First-principles data

At the MACE-MPA-0 (machine-learned potential) level, CaSnZn$_2$O$_4$ [Pmm2] shows a Hill shear modulus of 10.16 GPa, a Hill-averaged Young's modulus of 28.82 GPa, a polycrystalline Poisson's ratio ν (Hill average) of 0.417, a polycrystalline longitudinal sound velocity of 4.059 km s⁻¹, a polycrystalline transverse sound velocity of 1.528 km s⁻¹ and a θ$_D$^el of 201.3 K.